Simulation summary

Q: What does r2SCAN+rVV10//rev-vdW-DF2 give for Al(N(CH3)2)3 on the Al termination of RuAl(100) (remark: the same calculation in rev-vdW-DF2 missed its lab check)?
A: The adsorption energy (negative if bound) is -3.12 eV and the formation energy (against Al(s), CH4(g), NH3(g) and H2(g)) is 2.61 eV.

Task: estimate the r2SCAN+rVV10 result for Ti(OMe)4 adsorbed on amorphous Al2O3 with 7.2 OH per nm² (associative (non-dissociative) adsorption at 0.90 nm⁻²) (remark: not checked against measurements; one small patch, and a learned potential made the glass; counts from the monomer, though the vapour can be largely dimers; the surface is metastable, as it has a lower form).
Answer: adsorption energy (negative if bound) -1.99 eV

Task: estimate the HSE06-D3//r2SCAN+rVV10 result for SiH3(NiPr2) adsorbed on bare AlN(10-10) (coverage 1.08 per nm², intact) (remark: not checked against measurements; at best metastable, as a reacted form is lower in r2SCAN+rVV10).
Answer: adsorption energy (negative if bound) -1.91 eV

Q: What does rev-vdW-DF2 give for H2O adsorbed on Co/Si-terminated CoSi2(110) (remark: this method missed its lab check)?
A: The adsorption energy (negative if bound) is -0.50 eV.

Task: estimate the r2SCAN+rVV10 in VASP result for benzotriazole adsorbed on bare Si(100), with buckled dimers (p(2×2)) (associative (non-dissociative) adsorption at 0.85 nm⁻²) (remark: this method missed its lab check).
Answer: adsorption energy (negative if bound) -2.25 eV

Q: What does ωB97M-V//r2SCAN+rVV10 give for CoCp(CO)2 adsorbed on hydroxylated hexagonal La2O3(0001), with 10.0 OH per nm² (coverage 0.83 per nm², intact) (remark: not checked against measurements; one of several forms of this termination; the surface is metastable, as it has a lower form; a bond of the surface opens)?
A: The adsorption energy (negative if bound) is -1.10 eV.

Q: What does RPBE-D3//r2SCAN+rVV10 give for BMe3 adsorbed on amorphous SiO2 with 4.1 OH per nm² (associative (non-dissociative) adsorption at 0.69 nm⁻²) (remark: the same calculation in r2SCAN+rVV10 missed its lab check; one small patch, and a learned potential made the glass; the surface is metastable, as it has a lower form)?
A: The adsorption energy (negative if bound) is -0.53 eV.

Q: What does rev-vdW-DF2 give for CuF on Cu(111) (remark: this method missed its lab check)?
A: The adsorption energy (negative if bound) is -2.40 eV and the formation energy (against Cu(s), HF(g) and H2(g)) is 0.60 eV.

Q: What does ωB97M-V//r2SCAN+rVV10 give for SiH2(NHtBu)2 adsorbed on bare Ge(100), with buckled dimers (p(2×2)) (associative (non-dissociative) adsorption at 0.39 nm⁻²) (remark: the same calculation in r2SCAN+rVV10 missed its lab check)?
A: The adsorption energy (negative if bound) is -1.60 eV.

Task: estimate the rev-vdW-DF2 result for CH2CHOH on Ru(0001) (remark: this method missed its lab check).
Answer: adsorption energy (negative if bound) -1.53 eV and formation energy (against CH4(g), H2O(g) and H2(g)) 1.42 eV

Task: estimate the rev-vdW-DF2 result for cyclo[C(CH2CH3)CH2CH2CH2CH] adsorbed on Ni/Si-terminated NiSi(010) (axes b < a < c) (remark: this method missed its lab check).
Answer: adsorption energy (negative if bound) -1.92 eV and formation energy (against CH4(g) and H2(g)) 3.96 eV

Task: estimate the vdW-DF2 result for MgCp2 adsorbed on TiN(111), with a full layer of O in the places of the next N, and H on one O in three (associative (non-dissociative) adsorption at 1.08 nm⁻²) (remark: not checked against measurements; an idealized termination).
Answer: adsorption energy (negative if bound) -0.64 eV

Q: What does rev-vdW-DF2 give for TiBr4 adsorbed on Si-terminated C54-TiSi2(111) precovered with 17.6 Ti per nm² (1.36 nm² cell) (remark: this method missed its lab check on clean surfaces; the program warned about an electronic state; it may split as it lands)?
A: The adsorption energy (negative if bound) is -6.00 eV.

Q: What does RPBE//rev-vdW-DF2 give for MoOBr2 adsorbed on Si-terminated Mo5Si3(110) (remark: the same calculation in rev-vdW-DF2 missed its lab check)?
A: The adsorption energy (negative if bound) is -2.52 eV and the formation energy (against Mo(s), HBr(g), H2O(g) and H2(g)) is -2.11 eV.

Task: estimate the rev-vdW-DF2 result for Zn(C2H5)(acac) on Co(0001) (acac: acetylacetonate) (remark: this method missed its lab check; a bond is so stretched that an adsorbate may be little more than its pieces; some starts fell apart, so it may be short-lived).
Answer: adsorption energy (negative if bound) -1.73 eV and formation energy (against Zn(s), CH4(g), H2O(g) and H2(g)) 5.24 eV

Q: What does vdW-DF2 give for BuPO3H2 adsorbed on W(110), with half a layer of O in threefold hollows (2×1) (associative (non-dissociative) adsorption at 0.59 nm⁻²) (remark: not checked against measurements)?
A: The adsorption energy (negative if bound) is -1.52 eV.

Q: What does r2SCAN+rVV10//rev-vdW-DF2 give for c-CH2CH2CH2CH2CH2CH2CHCH/Rh(111) (remark: the same calculation in rev-vdW-DF2 missed its lab check; the slab's lower magnetic state isn't used)?
A: The adsorption energy (negative if bound) is -2.05 eV and the formation energy (against CH4(g) and H2(g)) is 5.68 eV.

Task: estimate the rev-vdW-DF2//r2SCAN+rVV10 result for SiF4 on 1L h-BN, free-standing (associative (non-dissociative) adsorption at 0.74 nm⁻²) (remark: not checked against measurements).
Answer: adsorption energy (negative if bound) -0.19 eV

Task: estimate the HSE06-D3//r2SCAN+rVV10 result for SiMe3(NMe2) adsorbed on bare α-MoO3(010) (associative (non-dissociative) adsorption at 0.77 nm⁻²) (remark: not checked against measurements; the gap nearly closes, so it's sensitive to the cell and method; at best metastable, as a reacted form is lower in r2SCAN+rVV10).
Answer: adsorption energy (negative if bound) -0.46 eV

Task: estimate the rev-vdW-DF2 result for HCHO on Ni(111) (remark: this method missed its lab check).
Answer: adsorption energy (negative if bound) -1.02 eV and formation energy (against CH4(g), H2O(g) and H2(g)) 1.32 eV

Q: What does r2SCAN+rVV10 give for SiMe3(NMe2) adsorbed on bare RuO2(110) (associative (non-dissociative) adsorption at 0.85 nm⁻²) (remark: this method missed its lab check; the slab's magnetism is unchecked; the slab's magnetism is probably much exaggerated; at best metastable, as a reacted form is lower in r2SCAN+rVV10)?
A: The adsorption energy (negative if bound) is -1.83 eV.

Q: What does RPBE-D3//r2SCAN+rVV10 give for HfF4 adsorbed on amorphous HfO2 with 6.7 OH per nm² (coverage 0.84 per nm², intact) (remark: not checked against measurements; one small patch, and a learned potential made the glass)?
A: The adsorption energy (negative if bound) is -1.97 eV.

Q: What does r2SCAN+rVV10 give for NF3/bixbyite-Y2O3(111) (clean surface) (associative (non-dissociative) adsorption at 0.52 nm⁻²) (remark: not checked against measurements; at best metastable, as a reacted form is lower in r2SCAN+rVV10)?
A: The adsorption energy (negative if bound) is -0.51 eV.

Q: What does optB88-vdW//rev-vdW-DF2 give for adsorbed cyclo[C(CH2)CHCHCHCH] on the Si-terminated PtSi(011) surface (axes b < a < c) (remark: the same calculation in rev-vdW-DF2 missed its lab check)?
A: The adsorption energy (negative if bound) is -2.76 eV and the formation energy (against CH4(g) and H2(g)) is 5.01 eV.

Task: estimate the optB88-vdW//rev-vdW-DF2 result for BF3 on Mo(110) (remark: the same calculation in rev-vdW-DF2 missed its lab check).
Answer: adsorption energy (negative if bound) -0.66 eV and formation energy (against HF(g), BH3(g) and H2(g)) -4.89 eV

Q: What does rev-vdW-DF2//r2SCAN+rVV10 give for AlMe3 adsorbed on GaN(10-10), with one NH2 on each top Ga and one H on each top N (associative (non-dissociative) adsorption at 1.01 nm⁻²) (remark: not checked against measurements; counts from the monomer, though the vapour can be largely dimers)?
A: The adsorption energy (negative if bound) is -1.32 eV.

Task: estimate the r2SCAN+rVV10 result for atomic O adsorbed on 4H-SiC(000-1), with one H on each top C atom (1.02/nm² coverage) (remark: not checked against measurements; at best metastable, as a reacted form is lower in r2SCAN+rVV10; a bond of the surface opens).
Answer: adsorption energy (negative if bound) -3.45 eV and adsorption energy (against half a free O2 molecule) -0.62 eV

Q: What does RPA@PBEsol//r2SCAN+rVV10 give for SiMe3Cl adsorbed on hydroxylated monoclinic ZrO2(-111), with 4.5 bridging OH per nm² (associative (non-dissociative) adsorption at 0.75 nm⁻²) (remark: not checked against measurements; at best metastable, as a reacted form is lower in r2SCAN+rVV10)?
A: The adsorption energy (negative if bound) is -0.51 eV.

Task: estimate the rev-vdW-DF2 result for HfCl4 adsorbed on the clean Ta(110) surface (associative (non-dissociative) adsorption at 0.81 nm⁻²) (remark: the same calculation in r2SCAN+rVV10 missed its lab check; partly dissociated, with a bond stretched by over 18%).
Answer: adsorption energy (negative if bound) -2.89 eV

Q: What does r2SCAN+rVV10 give for CO2 on a β-Si3N4(0001) substrate with NH2 and NH areal densities of 6.0 and 6.0 nm⁻², respectively (associative (non-dissociative) adsorption at 0.67 nm⁻²) (remark: not checked against measurements)?
A: The adsorption energy (negative if bound) is -0.29 eV.

Q: What does RPA+rSE@PBEsol//r2SCAN+rVV10 give for HfCl4 adsorbed on fluorinated rutile TiO2(110), with 5.2 terminal F and 5.2 bridging F per nm² (coverage 0.87 per nm², intact) (remark: not checked against measurements; depends on the slab's thickness; the surface is metastable, as it has a lower form)?
A: The adsorption energy (negative if bound) is -0.88 eV.

Task: estimate the rev-vdW-DF2 result for adsorbed cyclo[CH(SiCl3)CHCHCHCH] on the Si-terminated IrSi(011) surface (axes b < a < c) (remark: this method missed its lab check).
Answer: adsorption energy (negative if bound) -1.84 eV and formation energy (against HCl(g), SiH4(g), CH4(g) and H2(g)) 1.60 eV